{"formula": "NiCoB2", "sg": "No. 38", "xc": "LDA", "DOS within ~0.4 eV of EF [states/eV per atom]": 0.482}
{"formula": "AuPt2Sc3", "sg": "No. 123", "case": "neutral platinum monovacancy, 24-site supercell", "xc": "r2SCAN", "remark": "doubtful: the average over energy may be far from the value at the Fermi level itself, and can even change the other way", "DOS within ~0.4 eV of EF [states/eV per atom]": 0.646}
{"formula": "tantalum disulfide", "sg": "No. 166", "xc": "vdW-DF-cx", "DOS within ~0.4 eV of EF [states/eV per atom]": 0.448}
{"formula": "cesium strontium chloride", "sg": "No. 127", "xc": "r²SCAN+D3(BJ)", "remark": "doubtful: it includes the strain energy of another functional's geometry", "ΔEf [eV/atom]": -2.7}